| compound | space group | theory | plasma frequency [eV] | root mean square (RMS) electron velocity on the Fermi surface [×10⁵ m/s] | ρ_0λ product [×10⁻¹⁶ Ω m²] | lowest Drude plasma frequency [eV] | largest principal plasma frequency [eV] | best-axis ρλ [×10⁻¹⁶ Ω m²] |
|---|---|---|---|---|---|---|---|---|
| Y2Cu3Al | Fmmm | DFT-r2SCAN | 4.45 | 4.60 | 12.3 | 4.25 | 4.70 | 11.3 |
| LaRu₂Zn₃ | P6/mmm, no. 191 | DFT-r2SCAN | 4.05 | 4.23 | 14.2 | 2.81 | 5.78 | 7.43 |
| La2In3 | P4/mbm | DFT-r2SCAN | 2.67 | 3.65 | 27.6 | 2.50 | 2.75 | 26.4 |
| Ag₂Ca₈Ni | C2/m, no. 12 | DFT-r2SCAN | 3.09 | 4.08 | 22.9 | 2.72 | 3.52 | 18.3 |
| Mo₃Si₃W₂ | Ibam, no. 72 | DFT-r2SCAN | 3.48 | 3.78 | 16.2 | 3.33 | 3.63 | 14.8 |
| B₄MgNi₄ | P4₂/n, no. 86 | DFT-r2SCAN | 3.69 | 3.25 | 13.0 | 3.27 | 4.40 | 10.1 |
| VFe4Ga | Cmmm | DFT-r2SCAN | 3.88 | 3.30 | 13.0 | 3.40 | 4.31 | 11.3 |
| Co₃Pd | I4/mmm, no. 139 | DFT-r2SCAN | 6.67 | 5.87 | 8.15 | 6.55 | 6.92 | 7.84 |
| Zr3Rh2Cu | P4/mmm | DFT-r2SCAN | 4.36 | 4.03 | 11.7 | 2.36 | 5.07 | 8.61 |
| ScTi2 | Cmcm | DFT-r2SCAN | 1.63 | 2.21 | 44.1 | 0.67 | 2.50 | 20.3 |
| CoGa₄PdSc₂ | Amm2, no. 38 | DFT-r2SCAN | 2.94 | 3.35 | 21.0 | 2.59 | 3.48 | 15.5 |
| Ca4Cd3In | I4/mmm | DFT-r2SCAN | 5.28 | 7.32 | 13.5 | 5.16 | 5.53 | 12.9 |
| Au₇YZn₅ | Imm2, no. 44 | DFT-r2SCAN | 4.98 | 7.10 | 14.9 | 4.69 | 5.19 | 14.4 |
| SrY5S6 | C2/m | DFT-r2SCAN | 4.82 | 6.92 | 15.7 | 4.42 | 5.24 | 13.6 |
| FeMnTi | Imma, no. 74 | DFT-r2SCAN | 3.76 | 3.34 | 12.9 | 3.65 | 3.89 | 11.9 |
| Hf2Co3Ni | R-3m | DFT-r2SCAN | 3.40 | 2.92 | 13.5 | 3.36 | 3.42 | 13.2 |